First-principles data

Formula & Case & Functional & Remark & Result \\
\hline
clean Ta(110) surface & C atom (in CH3; bonded to 3 H, and to 3 Ta of the surface) of reacted AlMe3 (split into C2H5Al (on Ta), H (on Ta) and CH3 (on Ta)), surface coverage 0.81 nm⁻² & r2SCAN on r2SCAN+rVV10 geometries & other products may be lower & Bader charge of C (ground state) -0.69 e; Bader charge of C (with the core hole, counting its charge) -1.35 e; adsorbate's gain of Bader electrons with the core hole (which overstates the charge transfer) 0.58 \\
AlN(10-10), with one NH2 on each top Al and one H on each top N & C atom (in C2H3O2, which has no bond to the surface; bonded to 3 H and C) of reacted acetic acid (split into C2H3O2 (with no bond to the surface) and H (on N)), coverage 1.08 per nm² & r2SCAN on r2SCAN+rVV10 geometries & other products may be lower & Bader charge of C (ground state) -0.01 e; Bader charge of C (with the core hole, counting its charge) -1.10 e; adsorbate's gain of Bader electrons with the core hole (which overstates the charge transfer) 0.10 \\
bare θ-TaN(0001), ending in Ta & C atom (in C2H3O; bonded to O and C, and to 3 Ta of the surface) of reacted acetic acid (split into C2H3O (on Ta), O (on Ta) and H (on Ta)), surface coverage 1.12 nm⁻² & r2SCAN on r2SCAN+rVV10 geometries & the surface is metastable, as it has a lower form; other products may be lower & Bader charge of C (ground state) -0.31 e; Bader charge of C (with the core hole, counting its charge) -0.80 e; adsorbate's gain of Bader electrons with the core hole (which overstates the charge transfer) 0.85 \\
hydroxylated wurtzite ZnO(0001), with 5.6 bridging OH per nm² & C atom (in C6H15InN; bonded to 2 H and 2 C) of the adsorbed product of the step O-H* + InMe2(dmp) → O-InMe(dmp)* + CH4 (dmp = 3-dimethylaminopropyl), coverage 0.92 per nm² & r2SCAN on r2SCAN+rVV10 geometries & the slab has an unscreened polarization field; the product may have lower forms & Bader charge of C (ground state) 0.03 e; Bader charge of C (with the core hole, counting its charge) -1.09 e; adsorbate's gain of Bader electrons with the core hole (which overstates the charge transfer) 0.13 \\
hydroxylated hexagonal La2O3(0001), with 10.0 OH per nm² & C atom (in C6H17HfN2O; bonded to 3 H and N; one of 2 alike) of the adsorbed product of the step O-Hf(NEtMe)3* + H2O → O-Hf(NEtMe)2(OH)* + HNEtMe (earlier: Hf(NEtMe)4 binds at O-H and loses NEtMe as HNEtMe), coverage 0.83 per nm² & r2SCAN on r2SCAN+rVV10 geometries & one of several forms of this termination; the surface is metastable, as it has a lower form; the product may have lower forms & Bader charge of C (ground state) 0.41 e; range of the initial-state C 1s shifts over the like atoms (highest less lowest) 0.10 eV \\
bare β-Si$_{3}$N$_{4}$ (10$\bar{1}$0) surface & C atom (in C5H7O2; bonded to H and 2 C) of reacted acetylacetone (enol) (split into C5H7O2 (on Si) and H (on N)), surface coverage 0.76 nm⁻² & r2SCAN on r2SCAN+rVV10 geometries & other products may be lower; less sure, as electrons probably drifted into a level that the hole pulls down & Bader charge of C (with the core hole, counting its charge) -1.25 e; adsorbate's gain of Bader electrons with the core hole (which overstates the charge transfer) 0.58 \\
OH-terminated α-cristobalite SiO$_{2}$(101) bearing 4.9 single Si–OH groups per square nanometer & C atom (in C4H10O2Sb; bonded to 3 H and C; one of 2 alike) of the adsorbed product of the step O-H* + Sb(OEt)3 → O-Sb(OEt)2* + EtOH, surface coverage 0.61 nm⁻² & r2SCAN on r2SCAN+rVV10 geometries & the product may have lower forms & Bader charge of C (ground state) -0.02 e; range of the initial-state C 1s shifts over the like atoms (highest less lowest) 0.31 eV \\
clean silicon (111) surface with its 2×2 adatom–rest-atom reconstruction & C atom (in C2H6Al; bonded to 3 H and Al; one of 2 alike) of reacted AlMe3 (split into C2H6Al (on Si) and CH3 (on Si)), surface coverage 0.65 nm⁻² & r2SCAN on r2SCAN+rVV10 geometries & the real surface's full reconstruction is left out; other products may be lower & Bader charge of C (ground state) -0.65 e; Bader charge of C (with the core hole, counting its charge) -1.34 e; adsorbate's gain of Bader electrons with the core hole (which overstates the charge transfer) 0.25; range of the initial-state C 1s shifts over the like atoms (highest less lowest) 0.07 eV \\